Relaxed structures from a DFT study of an N vacancy near the interface of pseudomorphic Al0.25Ga0.75N on GaN(0001)

They can include metastable forms and reference structures, such as a clean host or a free molecule. Learned potentials proposed many of the starting structures, and made any amorphous part.

A reaction's end (Al20Ga140HN159, charge +2), relaxed in r2SCAN:
320
Lattice="12.7344 0 0 0 11.0283 0 0 0 25.7721" pbc="T T T"
N 0.005 1.837 0.713
N 3.204 1.834 0.67
N 6.372 1.835 0.71
N 9.542 1.833 0.672
N 1.602 4.59 0.712
N 4.806 4.628 0.706
N 7.949 4.618 0.719
N 11.146 4.59 0.718
N 0.008 7.347 0.672
N 3.232 7.347 0.705
N 9.527 7.346 0.72
N 1.605 10.103 0.71
N 4.804 10.067 0.705
N 7.942 10.066 0.707
N 11.14 10.104 0.713
Ga 1.606 0.921 1.348
Ga 3.198 3.676 1.348
Ga 1.608 6.428 1.349
Ga 4.785 0.903 1.35
Ga 7.958 0.904 1.351
Ga 11.142 0.921 1.351
Ga 0.01 3.671 1.363
Ga 6.369 3.668 1.369
Ga 9.556 3.668 1.361
Ga 11.155 6.427 1.361
Ga 4.846 6.465 1.368
Ga 7.919 6.456 1.425
Ga 6.373 9.107 1.368
Ga 0.008 9.183 1.35
Ga 3.191 9.185 1.359
Ga 9.555 9.19 1.37
N 1.6 0.917 3.295
N 4.781 0.909 3.294
N 7.964 0.909 3.295
N 11.146 0.917 3.297
N 0.007 3.675 3.305
N 3.196 3.672 3.293
N 6.373 3.668 3.307
N 9.553 3.67 3.302
N 1.602 6.432 3.294
N 4.792 6.433 3.31
N 7.963 6.429 3.34
N 11.149 6.431 3.302
N 0.006 9.185 3.296
N 3.19 9.185 3.301
N 6.374 9.173 3.311
N 9.556 9.185 3.308
Ga 0.007 1.834 3.944
Ga 3.19 1.833 3.944
Ga 6.372 1.827 3.947
Ga 9.556 1.83 3.949
Ga 1.601 4.592 3.944
Ga 11.149 4.59 3.95
Ga 0.01 7.35 3.947
Ga 3.188 7.351 3.948
Ga 1.597 10.108 3.943
Ga 4.778 10.104 3.949
Ga 11.152 10.108 3.946
Ga 4.782 4.587 3.951
Ga 7.965 4.577 3.963
Ga 6.37 7.349 3.987
Ga 9.568 7.353 3.963
Ga 7.966 10.104 3.953
N 0.004 1.834 5.892
N 3.189 1.835 5.891
N 6.371 1.833 5.894
N 9.554 1.834 5.895
N 1.598 4.592 5.891
N 4.781 4.592 5.896
N 7.963 4.59 5.904
N 11.146 4.592 5.896
N 0.006 7.348 5.894
N 3.19 7.348 5.894
N 6.372 7.348 5.919
N 9.556 7.349 5.904
N 1.597 10.105 5.891
N 4.781 10.105 5.895
N 7.962 10.105 5.898
N 11.147 10.106 5.894
Ga 1.596 0.916 6.534
Ga 4.779 0.915 6.538
Ga 7.962 0.915 6.54
Ga 11.147 0.915 6.536
Ga 0.005 3.672 6.536
Ga 3.187 3.672 6.537
Ga 6.37 3.67 6.544
Ga 9.557 3.671 6.542
Ga 1.597 6.429 6.537
Ga 4.776 6.428 6.547
Ga 7.966 6.428 6.549
Ga 11.15 6.429 6.541
Ga 0.005 9.187 6.536
Ga 3.187 9.187 6.539
Ga 6.371 9.191 6.548
Ga 9.556 9.189 6.543
N 1.594 0.916 8.484
N 4.778 0.916 8.488
N 7.96 0.916 8.49
N 11.144 0.916 8.486
N 0.002 3.674 8.488
N 3.186 3.674 8.487
N 6.369 3.673 8.494
N 9.553 3.674 8.49
N 1.595 6.431 8.487
N 4.777 6.43 8.494
N 7.962 6.43 8.496
N 11.145 6.431 8.49
N 0.002 9.188 8.486
N 3.186 9.187 8.49
N 6.369 9.189 8.495
N 9.552 9.188 8.494
Ga 0.003 1.834 9.123
Ga 3.185 1.836 9.123
Ga 6.369 1.834 9.13
Ga 9.553 1.835 9.126
Ga 1.595 4.594 9.125
Ga 4.776 4.593 9.13
Ga 7.962 4.592 9.131
Ga 11.144 4.593 9.127
Ga 3.185 7.349 9.129
Ga 6.369 7.35 9.13
Ga 9.554 7.349 9.131
Ga 0.003 7.35 9.124
Ga 1.593 10.108 9.124
Ga 4.778 10.108 9.13
Ga 7.96 10.108 9.132
Ga 11.146 10.108 9.127
N 0 1.834 11.077
N 3.185 1.837 11.075
N 6.368 1.835 11.085
N 9.55 1.837 11.078
N 1.595 4.595 11.08
N 4.774 4.596 11.085
N 7.961 4.596 11.086
N 11.14 4.596 11.082
N 3.185 7.348 11.084
N 9.55 7.348 11.086
N 0 7.35 11.076
N 6.368 7.351 11.082
N 1.591 10.109 11.08
N 4.778 10.108 11.085
N 7.957 10.108 11.087
N 11.144 10.109 11.082
Ga 1.593 0.919 11.712
Ga 4.773 0.918 11.716
Ga 7.961 0.918 11.718
Ga 11.142 0.919 11.713
Ga 0 3.674 11.701
Ga 3.184 3.673 11.715
Ga 6.367 3.676 11.71
Ga 9.55 3.674 11.718
Ga 1.59 6.433 11.715
Ga 4.777 6.433 11.72
Ga 7.957 6.433 11.722
Ga 11.143 6.433 11.717
Ga 0 9.188 11.713
Ga 3.183 9.189 11.707
Ga 6.367 9.187 11.721
Ga 9.551 9.189 11.71
N 1.62 0.937 13.673
N 4.742 0.935 13.679
N 7.988 0.935 13.681
N 11.11 0.937 13.675
N 3.183 3.641 13.679
N 9.546 3.642 13.683
N 6.366 3.679 13.663
N 12.731 3.676 13.65
N 1.559 6.452 13.679
N 4.806 6.452 13.686
N 7.924 6.452 13.688
N 11.169 6.452 13.682
N 3.183 9.189 13.659
N 6.365 9.152 13.687
N 9.547 9.188 13.663
N 12.732 9.155 13.675
Al 3.18 1.838 14.269
Ga 6.365 1.838 14.282
Al 9.55 1.838 14.272
Ga 12.733 1.838 14.282
Ga 1.588 4.594 14.281
Ga 4.772 4.597 14.29
Ga 7.957 4.598 14.293
Ga 11.142 4.594 14.283
Ga 3.182 7.351 14.288
Al 6.365 7.352 14.285
Ga 9.547 7.351 14.293
Al 12.732 7.354 14.271
Ga 1.588 10.111 14.28
Ga 4.774 10.109 14.288
Ga 7.955 10.109 14.29
Ga 11.142 10.111 14.282
N 3.178 1.838 16.167
N 9.549 1.839 16.171
N 6.364 1.876 16.243
N 12.731 1.875 16.244
N 1.554 4.577 16.242
N 11.172 4.578 16.246
N 6.364 7.353 16.196
N 12.729 7.355 16.169
N 1.617 10.093 16.241
N 11.109 10.093 16.244
N 4.801 4.583 16.259
N 7.926 4.586 16.268
N 3.182 7.386 16.256
N 9.541 7.385 16.267
N 4.744 10.091 16.257
N 7.982 10.092 16.26
Ga 1.591 0.923 16.836
Ga 4.764 0.929 16.831
Ga 7.962 0.93 16.833
Ga 11.136 0.923 16.837
Ga 3.171 3.668 16.832
Al 6.361 3.674 16.831
Ga 9.555 3.668 16.834
Al 12.731 3.674 16.836
Ga 1.576 6.433 16.832
Ga 11.15 6.434 16.834
Al 3.174 9.194 16.829
Al 9.552 9.196 16.832
Ga 12.731 9.186 16.837
Ga 4.776 6.439 16.854
Ga 7.944 6.441 16.863
Ga 6.362 9.185 16.854
N 6.361 3.668 18.731
N 12.729 3.677 18.735
N 3.168 9.196 18.724
N 9.556 9.199 18.731
N 1.617 0.939 18.8
N 4.734 0.949 18.795
N 7.99 0.949 18.798
N 11.108 0.94 18.802
N 3.169 3.636 18.795
N 9.554 3.638 18.803
N 1.544 6.448 18.795
N 4.803 6.457 18.848
N 11.175 6.45 18.802
N 6.36 9.152 18.848
N 12.729 9.152 18.802
N 7.909 6.461 18.886
Al 3.17 1.839 19.394
Ga 6.361 1.835 19.397
Al 9.555 1.837 19.397
Ga 12.732 1.847 19.401
Ga 1.577 4.592 19.398
Ga 4.766 4.568 19.374
Ga 7.951 4.555 19.367
Ga 11.151 4.591 19.399
Ga 3.149 7.37 19.372
Al 6.338 7.367 19.435
Ga 9.58 7.379 19.368
Al 12.731 7.356 19.396
Ga 1.584 10.113 19.398
Ga 4.739 10.126 19.372
Ga 7.979 10.126 19.374
Ga 11.146 10.116 19.4
N 3.167 1.836 21.288
N 9.558 1.843 21.293
N 4.793 4.531 21.337
N 3.138 7.404 21.334
N 12.723 7.359 21.292
N 4.706 10.118 21.333
N 8.023 10.122 21.337
N 6.365 1.87 21.363
N 12.732 1.879 21.365
N 7.927 4.548 21.369
N 1.553 4.58 21.365
N 11.174 4.581 21.367
N 9.571 7.403 21.369
N 1.614 10.093 21.361
N 11.112 10.094 21.363
N 6.35 7.36 21.503
Ga 8.022 6.395 21.686
Ga 4.62 6.345 21.878
Ga 6.365 9.366 21.877
Ga 1.587 0.92 21.97
Ga 4.746 0.946 21.968
Ga 11.144 0.924 21.969
Ga 7.979 0.95 21.971
Ga 3.154 3.646 21.971
Al 0 3.673 21.971
Al 6.351 3.657 21.968
Ga 9.578 3.653 21.973
Ga 1.554 6.436 21.97
Ga 11.172 6.429 21.973
Al 3.164 9.199 21.961
Al 9.562 9.213 21.969
Ga 12.732 9.187 21.971
Al 6.288 7.396 23.624
N 4.756 6.425 23.847
N 6.363 9.209 23.847
N 1.628 0.939 23.927
N 4.736 0.934 23.924
N 7.996 0.934 23.928
N 11.112 0.941 23.926
N 3.188 3.634 23.928
N 9.557 3.63 23.928
N 0.001 3.678 23.865
N 6.362 3.668 23.858
N 11.184 6.449 23.929
N 1.559 6.453 23.927
N 0 9.148 23.928
N 3.186 9.186 23.853
N 9.553 9.197 23.859
N 7.893 6.469 24.058
Ga 0.006 1.843 24.538
Al 3.182 1.836 24.548
Ga 6.36 1.823 24.537
Ga 1.591 4.591 24.537
Ga 4.779 4.589 24.536
Ga 11.158 4.586 24.549
Ga 3.178 7.362 24.534
Ga 1.596 10.109 24.535
Ga 4.76 10.105 24.533
Ga 7.965 10.103 24.537
Ga 11.153 10.119 24.539
Al 9.558 1.824 24.551
Ga 7.956 4.495 24.553
Al 0.014 7.354 24.551
Ga 9.635 7.403 24.555
H 7.555 6.663 25.025

A reaction's end (Al20Ga140HN159, charge +2), relaxed in r2SCAN:
320
Lattice="12.7344 0 0 0 11.0283 0 0 0 25.7721" pbc="T T T"
N 3.196 1.848 0.671
N 9.536 1.849 0.671
N 12.733 1.848 0.713
N 6.366 1.852 0.714
N 1.594 4.602 0.711
N 4.796 4.641 0.706
N 7.935 4.642 0.706
N 11.138 4.603 0.711
N 3.224 7.361 0.707
N 9.507 7.361 0.707
N 12.733 7.358 0.671
N 1.598 10.114 0.713
N 4.792 10.091 0.718
N 7.939 10.092 0.718
N 11.134 10.115 0.713
Ga 3.19 3.692 1.349
Ga 9.542 3.692 1.349
Ga 1.596 6.44 1.348
Ga 11.136 6.44 1.348
Ga 1.597 0.934 1.35
Ga 4.777 0.929 1.361
Ga 7.955 0.93 1.361
Ga 11.134 0.934 1.35
Ga 6.366 3.691 1.363
Ga 12.733 3.685 1.359
Ga 4.837 6.48 1.369
Ga 7.895 6.48 1.369
Ga 6.366 9.141 1.425
Ga 3.18 9.196 1.369
Ga 9.551 9.196 1.369
Ga 12.733 9.192 1.352
N 1.594 0.929 3.297
N 4.774 0.925 3.302
N 7.958 0.925 3.302
N 11.138 0.929 3.297
N 3.188 3.685 3.294
N 6.366 3.683 3.303
N 9.544 3.686 3.294
N 12.733 3.687 3.302
N 1.594 6.445 3.293
N 4.784 6.447 3.311
N 7.948 6.447 3.311
N 11.138 6.445 3.293
N 3.183 9.198 3.307
N 6.366 9.195 3.34
N 9.548 9.198 3.307
N 12.733 9.197 3.297
Ga -0.001 1.847 3.943
Ga 3.182 1.848 3.948
Ga 9.55 1.849 3.948
Ga 1.592 4.604 3.943
Ga 11.14 4.604 3.943
Ga -0.001 7.36 3.944
Ga 1.587 10.12 3.946
Ga 11.144 10.12 3.946
Ga 6.366 1.845 3.952
Ga 4.776 4.6 3.95
Ga 7.957 4.6 3.95
Ga 3.18 7.361 3.951
Ga 6.366 7.356 3.987
Ga 9.552 7.362 3.951
Ga 4.764 10.123 3.964
Ga 7.968 10.123 3.963
N -0.001 1.844 5.891
N 3.183 1.845 5.894
N 6.366 1.845 5.897
N 9.549 1.845 5.894
N 1.592 4.602 5.89
N 4.775 4.603 5.896
N 7.957 4.603 5.896
N 11.14 4.602 5.89
N -0.001 7.358 5.891
N 3.184 7.358 5.896
N 6.366 7.358 5.92
N 9.549 7.358 5.896
N 1.591 10.115 5.893
N 4.774 10.117 5.904
N 7.959 10.117 5.904
N 11.141 10.115 5.893
Ga 1.59 0.925 6.536
Ga 4.774 0.928 6.543
Ga 7.958 0.928 6.543
Ga 11.142 0.925 6.535
Ga -0.001 3.682 6.533
Ga 3.182 3.683 6.537
Ga 6.366 3.683 6.542
Ga 9.55 3.683 6.537
Ga 1.59 6.438 6.537
Ga 4.771 6.437 6.548
Ga 7.961 6.437 6.548
Ga 11.142 6.439 6.537
Ga -0.001 9.196 6.536
Ga 3.18 9.196 6.543
Ga 6.366 9.2 6.55
Ga 9.552 9.196 6.543
N 1.591 0.923 8.486
N 4.775 0.923 8.491
N 7.957 0.923 8.491
N 11.141 0.923 8.486
N 3.183 3.68 8.487
N 6.366 3.68 8.493
N 9.549 3.681 8.487
N 12.733 3.681 8.486
N 1.591 6.437 8.486
N 4.773 6.436 8.495
N 7.959 6.436 8.495
N 11.141 6.437 8.486
N -0.001 9.194 8.486
N 3.182 9.194 8.493
N 6.366 9.195 8.496
N 9.549 9.194 8.493
Ga -0.001 1.841 9.122
Ga 3.182 1.842 9.124
Ga 6.366 1.841 9.131
Ga 9.55 1.842 9.124
Ga 1.591 4.599 9.124
Ga 4.773 4.599 9.13
Ga 7.959 4.599 9.13
Ga 11.141 4.599 9.124
Ga -0.001 7.356 9.123
Ga 3.181 7.354 9.13
Ga 6.366 7.356 9.13
Ga 9.551 7.354 9.13
Ga 1.589 10.114 9.126
Ga 4.774 10.114 9.131
Ga 7.957 10.114 9.131
Ga 11.143 10.114 9.126
N -0.001 1.837 11.077
N 3.183 1.84 11.077
N 6.366 1.837 11.086
N 9.549 1.84 11.077
N 1.594 4.598 11.079
N 4.773 4.598 11.085
N 7.96 4.598 11.085
N 11.138 4.598 11.08
N -0.001 7.353 11.075
N 3.184 7.351 11.085
N 6.366 7.354 11.082
N 9.549 7.351 11.085
N 1.59 10.111 11.081
N 4.777 10.111 11.086
N 7.955 10.111 11.086
N 11.143 10.111 11.081
Ga 1.591 0.922 11.713
Ga 4.772 0.92 11.718
Ga 7.96 0.92 11.718
Ga 11.141 0.921 11.713
Ga -0.001 3.677 11.7
Ga 3.182 3.676 11.716
Ga 6.366 3.678 11.709
Ga 9.55 3.676 11.716
Ga 1.589 6.435 11.715
Ga 4.776 6.436 11.721
Ga 7.956 6.436 11.721
Ga 11.143 6.435 11.715
Ga -0.001 9.19 11.713
Ga 3.183 9.191 11.709
Ga 6.366 9.189 11.722
Ga 9.549 9.191 11.709
N 12.733 3.675 13.649
N 1.621 0.936 13.675
N 4.743 0.932 13.683
N 7.989 0.933 13.683
N 11.111 0.936 13.675
N 3.184 3.64 13.679
N 9.548 3.64 13.679
N 6.366 3.676 13.661
N 1.561 6.45 13.678
N 4.807 6.451 13.687
N 7.925 6.451 13.687
N 11.171 6.451 13.678
N -0.001 9.154 13.675
N 3.185 9.189 13.662
N 6.366 9.151 13.689
N 9.547 9.189 13.662
Ga -0.001 1.838 14.281
Al 3.181 1.836 14.271
Ga 6.366 1.836 14.282
Al 9.551 1.836 14.271
Ga 1.589 4.593 14.28
Ga 4.773 4.595 14.289
Ga 7.959 4.595 14.289
Ga 11.143 4.593 14.28
Ga 3.183 7.349 14.289
Ga 9.549 7.349 14.289
Al -0.001 7.352 14.269
Al 6.366 7.351 14.285
Ga 1.589 10.11 14.282
Ga 4.776 10.106 14.293
Ga 7.956 10.106 14.293
Ga 11.143 10.11 14.282
N 3.181 1.833 16.169
N 9.551 1.833 16.169
N -0.001 1.871 16.244
N 6.366 1.87 16.245
N 1.557 4.573 16.241
N 11.175 4.573 16.241
N 6.366 7.35 16.197
N -0.001 7.351 16.167
N 1.62 10.089 16.244
N 11.112 10.089 16.244
N 4.803 4.578 16.258
N 7.929 4.578 16.258
N 3.185 7.382 16.259
N 9.547 7.382 16.259
N 4.75 10.085 16.268
N 7.982 10.085 16.268
Ga 1.593 0.919 16.837
Ga 4.767 0.925 16.833
Ga 7.965 0.926 16.833
Ga 11.139 0.919 16.837
Ga 3.174 3.664 16.832
Al 6.366 3.67 16.83
Ga 9.557 3.664 16.832
Al 12.733 3.671 16.835
Ga 1.579 6.429 16.831
Ga 11.153 6.429 16.831
Ga -0.001 9.181 16.836
Al 3.175 9.188 16.831
Al 9.557 9.188 16.831
Ga 4.78 6.433 16.854
Ga 7.952 6.433 16.854
Ga 6.366 9.174 16.862
N 6.366 3.662 18.727
N 12.733 3.671 18.733
N 3.171 9.19 18.73
N 9.561 9.19 18.73
N 1.62 0.933 18.802
N 4.738 0.94 18.803
N 7.994 0.941 18.803
N 11.112 0.933 18.802
N 3.172 3.629 18.796
N 9.56 3.629 18.795
N 1.551 6.443 18.795
N 4.81 6.447 18.848
N 7.922 6.446 18.848
N 11.181 6.443 18.795
N -0.001 9.146 18.801
N 6.366 9.134 18.886
Ga -0.001 1.843 19.401
Al 3.171 1.834 19.396
Ga 6.366 1.836 19.396
Al 9.561 1.834 19.396
Ga 1.58 4.587 19.398
Ga 4.771 4.558 19.373
Ga 7.96 4.557 19.373
Ga 11.152 4.587 19.398
Al -0.001 7.348 19.394
Al 6.366 7.32 19.435
Ga 3.155 7.36 19.374
Ga 9.577 7.36 19.374
Ga 1.583 10.109 19.399
Ga 4.734 10.121 19.366
Ga 7.998 10.121 19.366
Ga 11.149 10.108 19.399
N 3.174 1.827 21.291
N 9.559 1.827 21.291
N 4.796 4.528 21.335
N 7.935 4.528 21.335
N -0.001 7.355 21.289
N 3.141 7.401 21.336
N 9.591 7.401 21.336
N -0.001 1.875 21.366
N 6.366 1.864 21.363
N 1.556 4.575 21.364
N 11.175 4.575 21.364
N 1.619 10.091 21.363
N 4.718 10.102 21.367
N 8.014 10.103 21.367
N 11.113 10.091 21.363
N 6.366 7.333 21.504
Ga 6.366 9.265 21.685
Ga 4.622 6.343 21.878
Ga 8.11 6.343 21.877
Ga 1.587 0.919 21.972
Ga 4.757 0.948 21.97
Ga 7.975 0.948 21.97
Ga 11.145 0.919 21.972
Ga 3.159 3.644 21.97
Ga 9.573 3.644 21.97
Al 6.366 3.661 21.962
Al 12.733 3.672 21.971
Ga 1.555 6.43 21.972
Ga 11.177 6.431 21.972
Al 3.156 9.188 21.968
Al 9.576 9.188 21.969
Ga 12.733 9.182 21.968
Al 6.366 7.263 23.625
N 4.759 6.421 23.848
N 7.973 6.421 23.847
N 1.626 0.941 23.929
N 4.739 0.948 23.925
N 7.993 0.948 23.926
N 11.105 0.941 23.929
N 3.183 3.639 23.926
N 9.548 3.639 23.926
N 6.366 3.68 23.854
N 12.733 3.681 23.863
N 1.557 6.46 23.928
N 11.175 6.46 23.928
N 3.176 9.189 23.858
N 9.555 9.189 23.858
N 12.733 9.15 23.925
N 6.366 9.116 24.057
Ga -0.001 1.849 24.538
Ga 6.366 1.851 24.544
Ga 1.584 4.597 24.536
Ga 4.779 4.587 24.535
Ga 7.953 4.587 24.535
Ga 11.148 4.597 24.536
Al -0.001 7.356 24.549
Ga 3.18 7.36 24.537
Ga 9.551 7.36 24.537
Ga 1.579 10.114 24.539
Ga 11.153 10.114 24.54
Al 3.173 1.85 24.55
Al 9.559 1.85 24.55
Ga 4.688 10.156 24.553
Ga 8.044 10.157 24.553
H 6.366 8.725 25.023

A reaction's end (Al20Ga140HN159, charge +2), relaxed in r2SCAN:
320
Lattice="12.7344 0 0 0 11.0283 0 0 0 25.7721" pbc="T T T"
N 3.19 1.831 0.671
N 6.36 1.835 0.71
N 9.528 1.836 0.67
N 12.727 1.837 0.713
N 1.587 4.589 0.718
N 4.783 4.617 0.718
N 7.926 4.629 0.706
N 11.13 4.591 0.712
N 3.205 7.346 0.719
N 9.499 7.346 0.705
N 12.723 7.347 0.672
N 1.591 10.103 0.713
N 4.79 10.065 0.707
N 7.927 10.068 0.705
N 11.126 10.104 0.71
Ga 11.126 0.921 1.348
Ga 9.534 3.677 1.348
Ga 11.124 6.429 1.35
Ga 1.589 0.921 1.352
Ga 4.775 0.904 1.351
Ga 7.948 0.904 1.35
Ga 3.177 3.668 1.361
Ga 6.363 3.668 1.369
Ga 12.722 3.672 1.363
Ga 1.578 6.426 1.361
Ga 4.812 6.455 1.426
Ga 7.885 6.465 1.369
Ga 6.359 9.107 1.369
Ga 3.176 9.19 1.37
Ga 9.54 9.185 1.359
Ga 12.724 9.184 1.35
N 1.586 0.917 3.297
N 4.768 0.908 3.295
N 7.951 0.909 3.294
N 11.132 0.918 3.295
N 3.179 3.67 3.302
N 6.359 3.669 3.307
N 9.536 3.673 3.293
N 12.725 3.675 3.305
N 1.583 6.431 3.302
N 4.769 6.429 3.34
N 7.94 6.433 3.311
N 11.13 6.432 3.294
N 3.176 9.185 3.307
N 6.358 9.173 3.311
N 9.542 9.185 3.301
N 12.726 9.185 3.296
Ga 3.177 1.829 3.949
Ga 6.361 1.827 3.948
Ga 9.542 1.834 3.944
Ga 12.726 1.834 3.944
Ga 1.583 4.59 3.95
Ga 11.131 4.592 3.944
Ga 12.722 7.35 3.947
Ga 9.544 7.351 3.949
Ga 1.58 10.108 3.947
Ga 7.954 10.104 3.949
Ga 11.135 10.108 3.943
Ga 4.768 4.577 3.964
Ga 7.95 4.588 3.952
Ga 6.362 7.349 3.987
Ga 3.164 7.353 3.963
Ga 4.766 10.104 3.953
N 3.179 1.834 5.895
N 6.361 1.833 5.894
N 9.543 1.835 5.891
N 12.728 1.834 5.892
N 1.586 4.592 5.896
N 4.769 4.59 5.904
N 7.952 4.592 5.896
N 11.134 4.592 5.891
N 3.176 7.349 5.904
N 6.361 7.348 5.919
N 9.543 7.348 5.894
N 12.727 7.348 5.893
N 1.585 10.105 5.894
N 4.77 10.105 5.898
N 7.951 10.105 5.895
N 11.135 10.105 5.891
Ga 1.585 0.915 6.536
Ga 4.77 0.915 6.54
Ga 7.953 0.915 6.538
Ga 11.136 0.916 6.534
Ga 3.175 3.671 6.542
Ga 6.362 3.67 6.544
Ga 9.545 3.672 6.537
Ga 12.727 3.672 6.536
Ga 1.582 6.429 6.541
Ga 4.766 6.428 6.549
Ga 7.956 6.428 6.547
Ga 11.135 6.429 6.537
Ga 3.176 9.189 6.544
Ga 6.361 9.191 6.548
Ga 9.545 9.187 6.539
Ga 12.727 9.187 6.536
N 1.588 0.916 8.486
N 4.771 0.916 8.49
N 7.954 0.916 8.488
N 11.137 0.916 8.484
N 3.179 3.674 8.49
N 6.363 3.673 8.494
N 9.546 3.674 8.487
N 12.729 3.674 8.488
N 1.587 6.431 8.49
N 4.77 6.43 8.496
N 7.955 6.43 8.494
N 11.137 6.431 8.487
N 3.179 9.188 8.494
N 6.362 9.189 8.495
N 9.546 9.187 8.49
N 12.73 9.188 8.486
Ga 3.179 1.835 9.126
Ga 6.363 1.834 9.13
Ga 9.547 1.836 9.123
Ga 12.73 1.834 9.123
Ga 1.588 4.593 9.127
Ga 4.77 4.592 9.131
Ga 7.956 4.593 9.131
Ga 11.137 4.594 9.125
Ga 3.178 7.349 9.131
Ga 6.363 7.35 9.13
Ga 9.547 7.349 9.129
Ga 12.729 7.35 9.124
Ga 1.586 10.108 9.127
Ga 4.772 10.108 9.132
Ga 7.954 10.108 9.13
Ga 11.139 10.108 9.124
N 3.182 1.837 11.078
N 6.365 1.835 11.085
N 9.548 1.837 11.075
N 12.732 1.834 11.077
N 1.593 4.596 11.082
N 4.771 4.596 11.087
N 7.958 4.596 11.085
N 11.137 4.596 11.08
N 3.182 7.349 11.086
N 9.548 7.348 11.084
N 6.365 7.351 11.082
N 12.732 7.35 11.076
N 1.589 10.109 11.082
N 4.776 10.108 11.087
N 7.954 10.109 11.085
N 11.142 10.109 11.08
Ga 1.591 0.919 11.713
Ga 4.771 0.918 11.718
Ga 7.959 0.918 11.716
Ga 11.139 0.919 11.712
Ga 3.182 3.674 11.718
Ga 6.365 3.676 11.71
Ga 9.548 3.673 11.715
Ga 12.732 3.674 11.701
Ga 1.589 6.433 11.717
Ga 4.775 6.433 11.722
Ga 7.955 6.434 11.72
Ga 11.142 6.433 11.715
Ga 3.181 9.189 11.71
Ga 6.365 9.187 11.721
Ga 9.549 9.189 11.707
Ga 12.732 9.188 11.713
N 1.622 0.937 13.676
N 4.744 0.935 13.681
N 7.99 0.935 13.679
N 11.112 0.937 13.673
N 3.185 3.642 13.683
N 9.549 3.641 13.679
N 0 3.676 13.651
N 6.366 3.679 13.663
N 1.563 6.452 13.682
N 4.808 6.452 13.689
N 7.926 6.452 13.687
N 11.173 6.452 13.679
N 0 9.155 13.675
N 3.185 9.188 13.663
N 6.367 9.152 13.687
N 9.549 9.19 13.659
Ga 0 1.838 14.282
Al 3.182 1.838 14.272
Ga 6.367 1.838 14.281
Al 9.552 1.838 14.269
Ga 1.59 4.594 14.283
Ga 4.774 4.598 14.293
Ga 7.96 4.597 14.29
Ga 11.144 4.594 14.281
Al 0 7.354 14.271
Ga 3.185 7.351 14.293
Al 6.367 7.352 14.286
Ga 9.551 7.351 14.288
Ga 1.59 10.111 14.282
Ga 4.777 10.109 14.29
Ga 7.958 10.109 14.288
Ga 11.144 10.111 14.28
N 3.183 1.839 16.171
N 9.555 1.838 16.167
N 0.002 1.875 16.244
N 6.369 1.876 16.243
N 1.56 4.577 16.246
N 11.178 4.577 16.242
N 0.003 7.355 16.169
N 6.368 7.353 16.197
N 1.623 10.094 16.244
N 11.116 10.093 16.242
N 4.806 4.586 16.268
N 7.931 4.582 16.259
N 3.191 7.385 16.268
N 9.55 7.386 16.257
N 4.75 10.091 16.26
N 7.988 10.091 16.257
Ga 1.596 0.924 16.837
Ga 4.77 0.93 16.832
Ga 7.968 0.929 16.831
Ga 11.141 0.923 16.836
Al 0.001 3.675 16.836
Ga 3.177 3.668 16.834
Al 6.371 3.674 16.831
Ga 9.56 3.668 16.831
Ga 1.582 6.434 16.833
Ga 11.156 6.433 16.831
Ga 0.001 9.186 16.837
Al 3.18 9.196 16.831
Al 9.558 9.194 16.829
Ga 4.788 6.441 16.863
Ga 7.957 6.439 16.854
Ga 6.37 9.185 16.854
N 0.003 3.677 18.735
N 6.371 3.668 18.731
N 3.176 9.199 18.731
N 9.563 9.197 18.724
N 1.624 0.941 18.803
N 4.742 0.949 18.798
N 7.998 0.95 18.795
N 11.115 0.939 18.8
N 3.178 3.638 18.803
N 9.563 3.637 18.795
N 1.557 6.45 18.802
N 11.188 6.449 18.795
N 7.929 6.457 18.848
N 0.003 9.152 18.802
N 6.372 9.152 18.848
N 4.823 6.461 18.887
Ga 0 1.847 19.401
Al 3.177 1.837 19.397
Ga 6.372 1.835 19.396
Al 9.562 1.84 19.394
Ga 1.581 4.591 19.399
Ga 4.781 4.555 19.367
Ga 7.966 4.568 19.374
Ga 11.154 4.593 19.398
Al 0.001 7.356 19.396
Ga 3.152 7.379 19.367
Al 6.394 7.367 19.435
Ga 9.584 7.37 19.372
Ga 1.586 10.116 19.399
Ga 4.753 10.126 19.374
Ga 7.993 10.126 19.372
Ga 11.148 10.113 19.398
N 3.174 1.843 21.293
N 9.565 1.836 21.289
N 7.939 4.531 21.337
N 0.009 7.359 21.292
N 9.594 7.405 21.334
N 4.709 10.122 21.337
N 8.027 10.119 21.333
N 0.001 1.879 21.365
N 6.368 1.87 21.363
N 4.805 4.547 21.368
N 1.558 4.58 21.367
N 11.179 4.581 21.365
N 3.161 7.403 21.368
N 1.621 10.094 21.363
N 11.118 10.093 21.361
N 6.383 7.361 21.504
Ga 4.71 6.395 21.684
Ga 8.113 6.345 21.877
Ga 6.367 9.366 21.877
Ga 1.588 0.924 21.969
Ga 7.986 0.946 21.968
Ga 11.145 0.92 21.97
Ga 4.754 0.95 21.971
Ga 9.578 3.646 21.971
Ga 3.154 3.653 21.973
Al 6.381 3.657 21.968
Al 12.732 3.673 21.971
Ga 1.56 6.429 21.973
Ga 11.178 6.436 21.97
Ga 0 9.187 21.971
Al 3.17 9.213 21.969
Al 9.568 9.199 21.961
Al 6.444 7.397 23.624
N 7.975 6.425 23.847
N 6.369 9.209 23.846
N 1.62 0.941 23.926
N 4.736 0.934 23.928
N 7.996 0.934 23.924
N 11.103 0.939 23.927
N 3.175 3.63 23.929
N 9.544 3.634 23.928
N 6.37 3.668 23.858
N 12.731 3.678 23.865
N 1.548 6.449 23.929
N 11.173 6.453 23.927
N 12.731 9.148 23.928
N 3.179 9.197 23.859
N 9.545 9.186 23.853
N 4.839 6.47 24.059
Ga 6.372 1.823 24.537
Al 9.55 1.836 24.548
Ga 12.726 1.843 24.539
Ga 1.574 4.586 24.549
Ga 7.952 4.59 24.536
Ga 11.141 4.591 24.537
Ga 9.553 7.362 24.534
Ga 1.578 10.119 24.539
Ga 4.767 10.102 24.537
Ga 7.972 10.105 24.534
Ga 11.135 10.109 24.535
Al 3.174 1.823 24.551
Ga 4.776 4.495 24.553
Ga 3.098 7.403 24.554
Al 12.718 7.355 24.551
H 5.18 6.661 25.025
